Relaxed structures from a DFT study of interstitial Zn at the 90° Shockley partial in Si (Fd-3m)

They can include metastable forms and reference structures, such as a clean host or a free molecule. Learned potentials proposed many of the starting structures, and made any amorphous part.

The defect in the dipole's cell (Si576Zn), relaxed in r2SCAN:
577
Lattice="18.8433 -18.9121 -0.0004 21.0148 18.9121 -0.0003 0 0 15.3992" pbc="T T T"
Si 16.421 -13.047 0.023
Si 23.088 -12.982 0.044
Si 18.641 -12.235 0.027
Si 25.261 -12.134 0.045
Si 11.917 -9.887 0.013
Si 25.247 -9.793 0.007
Si 7.475 -6.651 0.04
Si 9.709 -5.796 0.038
Si 29.777 -3.567 0.012
Si 35.302 2.623 0.048
Si 30.553 3.474 0.049
Si 30.645 5.855 0.025
Si 32.908 6.613 0.018
Si 26.244 9.065 0.003
Si 21.789 9.836 -0.001
Si 28.482 9.867 0.023
Si 15.194 12.155 0.043
Si 21.772 12.194 0.026
Si 17.402 12.899 0.018
Si 23.982 12.994 0.036
Si 17.362 15.219 0.045
Si 21.009 -16.156 0.079
Si 16.498 -15.411 0.05
Si 9.703 -3.379 0.06
Si 5.086 -2.747 0.091
Si 38.107 -0.423 0.09
Si 35.883 0.302 0.056
Si 8.641 2.901 0.129
Si 4.341 3.574 0.091
Si 23.895 15.353 0.068
Si 19.497 16.124 0.056
Si 31.989 -2.829 0.157
Si 4.756 -0.391 0.24
Si 2.502 0.4 0.158
Si 9.097 0.623 0.521
Si 32.575 -0.622 0.841
Si 11.358 0.628 1.426
Si 15.73 -0.409 1.707
Si 13.149 -3.489 1.825
Si 15.446 -2.757 1.831
Si 34.728 -0.654 1.848
Si 22.319 -0.398 1.835
Si 28.884 -0.424 1.826
Si 17.988 0.379 1.783
Si 24.54 0.419 1.842
Si 18.264 2.728 1.837
Si 11.766 2.911 1.791
Si 13.979 3.595 1.817
Si 15.254 -12.292 1.938
Si 15.259 -9.902 1.916
Si 21.947 -9.847 1.925
Si 28.521 -9.789 1.887
Si 17.496 -9.099 1.915
Si 10.806 -9.046 1.941
Si 24.145 -9.026 1.925
Si 30.749 -6.777 1.896
Si 17.541 -6.729 1.883
Si 24.178 -6.679 1.898
Si 10.828 -6.638 1.948
Si 13.084 -5.872 1.875
Si 19.774 -5.928 1.886
Si 26.388 -5.886 1.89
Si 19.881 -3.566 1.857
Si 26.474 -3.54 1.88
Si 22.113 -2.754 1.866
Si 28.691 -2.782 1.912
Si 24.896 2.761 1.885
Si 20.498 3.533 1.858
Si 27.177 3.531 1.915
Si 34.027 5.771 1.94
Si 14.043 5.934 1.859
Si 20.619 5.89 1.885
Si 27.289 5.898 1.92
Si 16.251 6.69 1.88
Si 22.847 6.693 1.897
Si 9.681 6.807 1.873
Si 16.284 9.032 1.918
Si 22.897 9.054 1.922
Si 11.902 9.818 1.886
Si 18.491 9.812 1.926
Si 25.124 9.849 1.933
Si 17.677 -16.176 1.977
Si 19.876 -15.365 1.99
Si 19.774 -13.009 1.955
Si 21.974 -12.202 1.959
Si 32.945 -6.033 1.998
Si 6.325 -5.884 1.97
Si 6.261 -3.513 2.003
Si 35.123 -2.947 1.975
Si 8.48 -2.651 2.02
Si 31.668 2.655 1.993
Si 5.439 2.77 2.025
Si 34.033 3.349 1.951
Si 7.564 3.667 2.04
Si 7.505 5.999 1.974
Si 29.549 6.658 1.963
Si 29.588 9.051 1.955
Si 18.475 12.155 1.961
Si 25.116 12.217 1.957
Si 20.663 12.977 1.957
Si 20.578 15.33 1.988
Si 22.765 16.141 2.002
Si 32.941 -3.716 2.072
Si 1.446 -0.411 2.083
Si 39.055 0.384 2.057
Si 5.828 0.424 2.184
Si 31.069 0.364 2.26
Si 8.101 -0.312 2.378
Si 12.369 -0.311 3.422
Si 14.657 0.397 3.606
Si 12.03 -2.655 3.741
Si 19.04 -0.416 3.73
Si 27.799 0.368 3.721
Si 14.979 2.743 3.735
Si 10.765 3.762 3.742
Si 18.621 -9.872 3.843
Si 14.156 -9.077 3.836
Si 20.838 -9.069 3.844
Si 27.421 -9.041 3.815
Si 14.192 -6.692 3.804
Si 20.874 -6.711 3.815
Si 27.43 -6.72 3.812
Si 29.65 -6.041 3.811
Si 16.445 -5.924 3.803
Si 23.088 -5.901 3.818
Si 29.668 -3.735 3.815
Si 16.543 -3.559 3.766
Si 23.184 -3.547 3.793
Si 18.801 -2.77 3.779
Si 25.4 -2.749 3.796
Si 25.58 -0.394 3.76
Si 21.278 0.398 3.765
Si 21.567 2.747 3.791
Si 28.284 2.7 3.842
Si 17.201 3.524 3.764
Si 23.817 3.555 3.813
Si 17.313 5.879 3.8
Si 23.943 5.915 3.828
Si 10.772 6.068 3.787
Si 12.99 6.743 3.789
Si 19.53 6.672 3.814
Si 26.19 6.7 3.847
Si 19.58 9.024 3.845
Si 12.999 9.064 3.814
Si 21.006 -16.159 3.92
Si 16.502 -15.403 3.882
Si 16.421 -13.037 3.865
Si 23.079 -12.993 3.889
Si 18.642 -12.235 3.871
Si 25.25 -12.154 3.892
Si 11.919 -9.879 3.861
Si 25.224 -9.82 3.853
Si 7.477 -6.648 3.892
Si 9.712 -5.797 3.886
Si 9.707 -3.379 3.909
Si 5.09 -2.746 3.938
Si 37.88 -0.434 3.921
Si 35.546 0.306 3.871
Si 35.29 2.679 3.867
Si 30.616 3.437 3.943
Si 4.337 3.567 3.936
Si 30.664 5.832 3.906
Si 32.92 6.626 3.868
Si 26.242 9.073 3.861
Si 15.206 9.805 3.856
Si 21.788 9.835 3.85
Si 28.482 9.872 3.88
Si 15.193 12.13 3.911
Si 21.775 12.193 3.877
Si 17.374 12.938 3.893
Si 23.984 12.993 3.885
Si 17.311 15.278 3.941
Si 23.901 15.35 3.917
Si 19.46 16.135 3.912
Si 31.796 -2.856 3.97
Si 2.529 0.403 3.994
Si 8.641 2.901 3.979
Si 4.774 -0.39 4.084
Si 31.156 -0.609 4.417
Si 9.099 0.623 4.37
Si 11.359 0.628 5.276
Si 28.967 -0.634 5.456
Si 15.721 -0.407 5.563
Si 17.974 0.381 5.644
Si 11.765 2.912 5.642
Si 28.518 -9.789 5.738
Si 30.741 -6.779 5.746
Si 17.555 -6.71 5.733
Si 24.155 -6.706 5.748
Si 13.086 -5.869 5.726
Si 19.788 -5.917 5.737
Si 26.359 -5.938 5.737
Si 19.892 -3.558 5.71
Si 26.41 -3.607 5.722
Si 13.149 -3.487 5.676
Si 28.617 -2.925 5.716
Si 15.445 -2.756 5.684
Si 22.125 -2.749 5.719
Si 22.348 -0.396 5.693
Si 24.583 0.415 5.699
Si 18.256 2.729 5.691
Si 24.916 2.759 5.736
Si 20.488 3.534 5.714
Si 13.977 3.596 5.669
Si 14.04 5.936 5.712
Si 20.614 5.888 5.738
Si 16.253 6.68 5.733
Si 9.68 6.807 5.724
Si 11.902 9.817 5.74
Si 17.677 -16.167 5.81
Si 19.876 -15.364 5.831
Si 13.077 -13.042 5.793
Si 19.773 -13.009 5.801
Si 15.305 -12.233 5.789
Si 21.971 -12.21 5.807
Si 15.287 -9.861 5.766
Si 21.938 -9.857 5.774
Si 17.518 -9.074 5.764
Si 10.81 -9.04 5.792
Si 24.133 -9.047 5.775
Si 10.83 -6.634 5.799
Si 32.924 -5.984 5.818
Si 6.325 -5.874 5.817
Si 35.012 -2.791 5.835
Si 39.033 0.388 5.809
Si 31.923 2.674 5.846
Si 27.204 3.523 5.763
Si 34.162 3.496 5.805
Si 27.301 5.894 5.771
Si 7.502 5.999 5.824
Si 22.839 6.698 5.751
Si 29.56 6.661 5.817
Si 16.288 9.018 5.771
Si 22.895 9.058 5.774
Si 29.594 9.055 5.807
Si 18.489 9.813 5.773
Si 25.121 9.857 5.786
Si 18.474 12.159 5.803
Si 25.117 12.223 5.808
Si 20.661 12.983 5.801
Si 20.578 15.34 5.827
Si 22.766 16.145 5.84
Si 32.87 -3.647 5.875
Si 6.264 -3.507 5.85
Si 8.484 -2.65 5.869
Si 1.432 -0.409 5.875
Si 34.599 -0.446 5.905
Si 5.437 2.77 5.873
Si 7.562 3.667 5.89
Si 5.835 0.426 6.032
Si 8.106 -0.311 6.229
Si 32.31 0.334 6.18
Si 12.365 -0.31 7.276
Si 28.041 0.315 7.459
Si 14.652 0.398 7.461
Si 16.548 -3.555 7.617
Si 23.201 -3.536 7.648
Si 18.807 -2.767 7.631
Si 12.03 -2.655 7.593
Si 25.423 -2.741 7.643
Si 19.047 -0.415 7.58
Si 25.738 -0.396 7.557
Si 21.289 0.396 7.612
Si 14.976 2.743 7.588
Si 21.57 2.745 7.637
Si 28.371 2.671 7.644
Si 17.198 3.523 7.619
Si 10.765 3.764 7.593
Si 10.771 6.071 7.639
Si 12.989 6.75 7.644
Si 16.561 -15.36 7.741
Si 16.455 -13.001 7.719
Si 23.076 -12.993 7.741
Si 18.669 -12.211 7.724
Si 25.249 -12.154 7.744
Si 11.927 -9.862 7.715
Si 18.636 -9.852 7.695
Si 25.224 -9.82 7.705
Si 14.167 -9.064 7.689
Si 20.851 -9.056 7.697
Si 27.422 -9.04 7.669
Si 14.198 -6.683 7.656
Si 20.885 -6.699 7.668
Si 27.432 -6.719 7.666
Si 7.475 -6.635 7.737
Si 29.654 -6.037 7.668
Si 16.451 -5.918 7.654
Si 23.1 -5.892 7.671
Si 9.713 -5.795 7.737
Si 29.664 -3.731 7.656
Si 35.821 0.405 7.705
Si 35.368 2.747 7.73
Si 30.712 3.401 7.747
Si 23.819 3.554 7.652
Si 30.7 5.816 7.731
Si 17.311 5.876 7.655
Si 23.942 5.914 7.673
Si 19.528 6.671 7.664
Si 26.189 6.701 7.686
Si 32.944 6.652 7.721
Si 19.581 9.022 7.688
Si 12.996 9.074 7.671
Si 26.243 9.076 7.707
Si 15.203 9.821 7.69
Si 21.787 9.839 7.699
Si 28.477 9.891 7.719
Si 15.188 12.152 7.725
Si 21.775 12.198 7.72
Si 17.37 12.966 7.715
Si 23.984 12.999 7.732
Si 17.291 15.317 7.736
Si 19.462 16.14 7.746
Si 20.998 -16.157 7.768
Si 9.707 -3.378 7.76
Si 31.807 -2.879 7.823
Si 5.093 -2.743 7.784
Si 38.043 -0.409 7.753
Si 2.506 0.401 7.813
Si 8.639 2.903 7.829
Si 4.332 3.567 7.786
Si 23.904 15.357 7.759
Si 4.759 -0.388 7.917
Si 31.379 -0.594 8.218
Si 9.098 0.626 8.221
Si 11.356 0.63 9.129
Si 29.136 -0.576 9.309
Si 15.724 -0.408 9.413
Si 13.149 -3.486 9.528
Si 15.446 -2.756 9.535
Si 22.398 -0.395 9.517
Si 17.979 0.38 9.494
Si 24.658 0.403 9.492
Si 18.259 2.728 9.542
Si 11.764 2.914 9.493
Si 13.975 3.599 9.521
Si 13.104 -13.012 9.647
Si 15.327 -12.214 9.644
Si 15.298 -9.846 9.619
Si 21.949 -9.844 9.628
Si 28.521 -9.782 9.593
Si 17.528 -9.064 9.617
Si 10.812 -9.037 9.644
Si 24.146 -9.03 9.628
Si 30.745 -6.753 9.612
Si 17.562 -6.702 9.586
Si 24.177 -6.685 9.601
Si 13.087 -5.868 9.578
Si 19.795 -5.91 9.59
Si 26.385 -5.905 9.59
Si 19.903 -3.552 9.562
Si 26.458 -3.564 9.573
Si 28.679 -2.859 9.563
Si 22.14 -2.744 9.571
Si 34.87 -0.429 9.641
Si 24.934 2.752 9.558
Si 20.491 3.533 9.561
Si 27.224 3.502 9.556
Si 14.039 5.94 9.564
Si 20.616 5.888 9.585
Si 27.308 5.882 9.593
Si 16.249 6.693 9.58
Si 22.842 6.698 9.598
Si 29.554 6.686 9.614
Si 9.681 6.812 9.577
Si 16.283 9.036 9.613
Si 22.896 9.058 9.621
Si 29.59 9.072 9.632
Si 11.901 9.837 9.6
Si 18.489 9.815 9.608
Si 25.121 9.858 9.632
Si 18.477 12.16 9.622
Si 20.665 12.984 9.644
Si 17.694 -16.157 9.679
Si 19.889 -15.355 9.692
Si 19.782 -12.999 9.659
Si 21.98 -12.199 9.662
Si 10.831 -6.632 9.652
Si 32.949 -6.006 9.659
Si 6.324 -5.874 9.668
Si 32.917 -3.682 9.703
Si 6.262 -3.506 9.701
Si 35.054 -2.801 9.662
Si 8.481 -2.649 9.719
Si 1.477 -0.402 9.737
Si 39.105 0.406 9.679
Si 31.986 2.711 9.681
Si 5.433 2.772 9.723
Si 34.209 3.534 9.662
Si 7.56 3.669 9.741
Si 7.503 6.002 9.676
Si 25.116 12.225 9.655
Si 20.586 15.339 9.662
Si 22.773 16.147 9.684
Si 32.7 0.426 9.801
Si 5.82 0.425 9.874
Si 8.095 -0.31 10.074
Si 12.363 -0.31 11.125
Si 28.065 0.341 11.313
Si 14.65 0.397 11.309
Si 12.027 -2.655 11.443
Si 19.067 -0.415 11.42
Si 25.755 -0.383 11.394
Si 21.32 0.394 11.441
Si 14.978 2.742 11.435
Si 10.763 3.765 11.444
Si 18.635 -9.857 11.549
Si 14.165 -9.067 11.541
Si 20.852 -9.055 11.55
Si 27.436 -9.012 11.522
Si 14.198 -6.685 11.509
Si 20.891 -6.697 11.52
Si 27.455 -6.683 11.521
Si 29.672 -5.961 11.535
Si 16.45 -5.919 11.505
Si 23.109 -5.885 11.523
Si 16.549 -3.555 11.467
Si 29.703 -3.631 11.527
Si 23.222 -3.53 11.499
Si 18.809 -2.767 11.479
Si 25.451 -2.727 11.498
Si 21.581 2.745 11.479
Si 28.347 2.705 11.472
Si 17.199 3.528 11.466
Si 23.833 3.546 11.485
Si 30.644 3.502 11.505
Si 17.311 5.883 11.5
Si 23.949 5.908 11.515
Si 30.676 5.881 11.523
Si 10.771 6.073 11.49
Si 19.529 6.675 11.509
Si 26.197 6.692 11.52
Si 12.988 6.755 11.495
Si 19.58 9.026 11.531
Si 12.998 9.08 11.523
Si 26.244 9.069 11.549
Si 15.206 9.824 11.545
Si 21.788 9.838 11.546
Si 17.392 12.933 11.547
Si 17.343 15.269 11.548
Si 21.008 -16.153 11.627
Si 16.545 -15.375 11.609
Si 16.447 -13.015 11.577
Si 23.085 -12.984 11.594
Si 18.663 -12.217 11.581
Si 25.257 -12.141 11.596
Si 11.929 -9.867 11.57
Si 25.238 -9.803 11.558
Si 7.474 -6.644 11.588
Si 9.709 -5.794 11.588
Si 9.703 -3.377 11.611
Si 31.892 -2.888 11.643
Si 5.09 -2.744 11.636
Si 38.095 -0.41 11.607
Si 35.881 0.373 11.569
Si 35.352 2.701 11.597
Si 4.34 3.574 11.641
Si 32.937 6.644 11.568
Si 28.481 9.876 11.566
Si 15.198 12.155 11.584
Si 21.775 12.196 11.568
Si 23.984 12.997 11.582
Si 23.901 15.355 11.61
Si 19.492 16.135 11.589
Si 31.966 -0.561 11.716
Si 2.527 0.407 11.681
Si 8.637 2.903 11.679
Si 4.771 -0.388 11.777
Si 9.087 0.624 12.071
Si 11.351 0.627 12.977
Si 30.801 0.573 13.242
Si 15.728 -0.408 13.256
Si 17.985 0.381 13.33
Si 24.659 0.404 13.344
Si 11.763 2.91 13.341
Si 28.527 -9.773 13.442
Si 17.548 -6.725 13.434
Si 13.084 -5.87 13.427
Si 19.784 -5.923 13.437
Si 26.394 -5.884 13.447
Si 19.897 -3.561 13.407
Si 13.148 -3.487 13.377
Si 26.482 -3.54 13.441
Si 15.444 -2.755 13.382
Si 22.136 -2.748 13.414
Si 28.767 -0.466 13.401
Si 22.398 -0.397 13.364
Si 18.264 2.73 13.386
Si 24.925 2.754 13.409
Si 20.498 3.535 13.405
Si 27.205 3.516 13.402
Si 13.976 3.594 13.367
Si 14.042 5.934 13.409
Si 20.618 5.892 13.433
Si 27.302 5.889 13.441
Si 16.251 6.691 13.43
Si 22.847 6.694 13.443
Si 9.683 6.819 13.427
Si 11.904 9.852 13.448
Si 17.691 -16.168 13.538
Si 19.886 -15.357 13.547
Si 19.783 -13.003 13.511
Si 15.262 -12.291 13.494
Si 21.981 -12.197 13.513
Si 15.264 -9.9 13.469
Si 21.952 -9.842 13.479
Si 17.501 -9.096 13.467
Si 10.807 -9.041 13.494
Si 24.15 -9.022 13.479
Si 24.184 -6.676 13.454
Si 30.754 -6.732 13.463
Si 10.827 -6.634 13.501
Si 32.954 -5.983 13.517
Si 6.323 -5.881 13.52
Si 35.163 -2.918 13.505
Si 28.71 -2.809 13.468
Si 35.029 -0.599 13.486
Si 31.659 2.749 13.486
Si 34.067 3.333 13.514
Si 34.034 5.767 13.497
Si 7.507 6.006 13.527
Si 29.557 6.662 13.472
Si 16.285 9.033 13.465
Si 22.896 9.055 13.469
Si 29.59 9.054 13.489
Si 18.493 9.809 13.458
Si 25.124 9.851 13.48
Si 18.483 12.15 13.476
Si 25.114 12.219 13.506
Si 20.669 12.977 13.497
Si 20.588 15.331 13.519
Si 22.773 16.144 13.54
Si 32.971 -3.652 13.576
Si 6.258 -3.51 13.554
Si 8.477 -2.65 13.571
Si 1.482 -0.404 13.598
Si 39.113 0.397 13.554
Si 5.438 2.773 13.577
Si 7.563 3.672 13.592
Si 5.817 0.426 13.739
Si 8.093 -0.311 13.931
Zn 32.856 -0.109 14.013
Si 12.368 -0.31 14.972
Si 14.657 0.397 15.155
Si 16.545 -3.56 15.313
Si 23.196 -3.541 15.349
Si 18.804 -2.77 15.323
Si 12.027 -2.655 15.291
Si 19.056 -0.417 15.262
Si 25.606 -0.385 15.332
Si 21.303 0.395 15.283
Si 27.825 0.407 15.331
Si 14.981 2.742 15.283
Si 21.577 2.746 15.329
Si 17.203 3.526 15.314
Si 23.83 3.548 15.341
Si 10.765 3.763 15.291
Si 10.774 6.069 15.336
Si 12.991 6.746 15.337
Si 18.621 -9.873 15.396
Si 14.152 -9.083 15.388
Si 20.839 -9.066 15.396
Si 27.447 -8.995 15.37
Si 14.192 -6.696 15.355
Si 20.877 -6.708 15.367
Si 27.481 -6.658 15.371
Si 16.443 -5.926 15.352
Si 23.093 -5.894 15.371
Si 29.702 -5.916 15.385
Si 25.416 -2.738 15.356
Si 28.249 2.74 15.368
Si 17.314 5.882 15.35
Si 23.948 5.909 15.367
Si 19.531 6.677 15.361
Si 26.197 6.688 15.378
Si 19.578 9.031 15.39
Si 13.001 9.068 15.362
Si 15.205 9.824 15.395
